Simulation summary

We ran transition-state theory on ωB97M-V//r2SCAN+rVV10 on the reaction O-H* + HfCp(NMe2)3 → O-Hf(C5H5)(NMe2)2* + HNMe2 (HfCp(NMe2)3 = (cyclopentadienyl)tris(dimethylamido)hafnium) at a full inhibitor layer of 1-octanethiol (bound by OctSH + OH* → C8H17S* + H2O; 4.2 per nm²), less one molecule per cell, on a-HfO2 slab with 6.7 surface OH per nm² (1.19 nm² surface unit cell, gas-phase pressure of 10 Pa) (remark: not checked against measurements; a spectator ligand has slipped on or left its metal; a surface atom is drawn up, over an unknown barrier; from a constrained structure, not a true saddle; one patch of a glass that a learned potential made; the separated products may be too high; the top may be a constrained point on the way into the layer; with estimated vibrations) and found that its log10 of the net turnover frequency in s⁻¹ at 150 °C, neglecting competing reactions is -21.1, its log10 of the net turnover frequency in s⁻¹ at 250 °C, neglecting competing reactions is -18.4 and its log10 of the net turnover frequency in s⁻¹ at 350 °C, neglecting competing reactions is -16.6.